At the HSE06 + transition-state theory with r2SCAN prefactors level, hydrogen interstitial in a-InGaZnO<sub>4</sub> (simulation cell of 168 atoms, sample ID 7) (remark: a learned potential made the glass; the activation energy is too high, to judge by measurements) shows a log10 of the defect's diffusivity in cm²/s (charge +1, at 100 °C) of -17.7, a log10 of the defect's diffusivity in cm²/s (charge +1, at 200 °C) of -14.3, a log10 of the defect's diffusivity in cm²/s (charge +1, at 300 °C) of -12.1 and a log10 of the defect's diffusivity in cm²/s (charge +1, at 400 °C) of -10.5.